MgCd₄ZnSe₆ (P3m1); r2SCAN (remark: without LO-TO splitting); highest-frequency Γ mode without LO–TO splitting 306 cm^-1
Ga₃AlP₃N (Amm2); GFN1-xTB (tight binding); lowest optical phonon frequency at Γ (imaginary shown as negative) 67.98 cm^-1
AgHg₂InSe₄ (I4̄2m), -2% (001) biaxial strain; HSE06; V/N 28.4 Å3/atom
MnSn (P6/mmm); PBEsol; V/N 17.9 Å3/atom
MgCdZnO₃ (P3m1), -0.75% [11̄00] uniaxial strain; MACE-MPA-0 (machine-learned potential); E_strained − E_unstrained 0.224 meV atom⁻¹; applied uniaxial stress (σ > 0 for tension) -0.677 GPa
NbNiCuAl (P6̄m2); r2SCAN+SOC; DOS near E_F (about ±0.2 eV) 0.443 states/eV per atom
Y₂Ni₂Te (P6̄m2); optPBE-vdW; ΔE_f -0.85 eV/atom
BAl2N3 (Cmc21); r2SCAN; calculated electronic band gap 5.34 eV
HfTiO4 (I41md), +3.6% uniaxial strain along [001], other dimensions held; HSE06 (remark: without LO-TO splitting); highest-frequency Γ mode without LO–TO splitting 789 cm^-1
Ge3SnO8 (C2/m); PBEsol; modulus of rigidity (Hill average) 117.6 GPa; polycrystalline Young's modulus (Hill) 298.9 GPa; Poisson's ratio ν_H in the Hill approximation 0.271; polycrystalline longitudinal elastic wave velocity v_l 7.662 km/s; polycrystalline shear wave velocity 4.295 km/s
RbRhTe₂ (R3̄m); TM; ΔE_f -0.64 eV/atom
Zn₂SnSe₄ (I4̄); SevenNet-l3i5+D3(BJ) (machine-learned potential) (remark: without LO-TO splitting); highest-frequency Γ mode without LO–TO splitting 234 cm^-1
Zr₂AlC MAX phase (P6₃/mmc); HISS; DOS near E_F (about ±0.2 eV) 0.235 states/eV per atom
Ba3HfTi2O9 (P-3m1); r2SCAN; mean clamped-ion dielectric constant 5.345; long-wavelength index of refraction (isotropic average) 2.312; birefringence Δn (n_e − n_o) -0.007
TiV₂ (Fd3̄m); r2SCAN; DOS near E_F (about ±0.2 eV) 2.699 states/eV per atom
InGaSTe (P-3m1), -0.5% biaxial strain in the (0001) plane; r2SCAN+D3(BJ); lattice parameter a 3.931 Å; unit-cell edge length c 16.68 Å; D_calc 5.120 g cm⁻³; average nearest-neighbor distance ⟨d_NN⟩ 2.565 Å; shortest In nearest-neighbour distance 2.608 Å; longest In bond length in the first coordination shell 2.766 Å